Calculated properties

Task: estimate the rev-vdW-DF2//r²SCAN+rVV10 result for the reaction Al(CH3COO)2* + F* → Al vacancy + AlF(CH3COO)2(g) at a top Al atom (originally bonded to 6 F) on α-AlF3(01-12) at its sixfold site (1.92 nm² cell) (remark: not checked against measurements; a state may be metastable).
Answer: energy cost of releasing the etch product from the surface into the gas phase 5.93 eV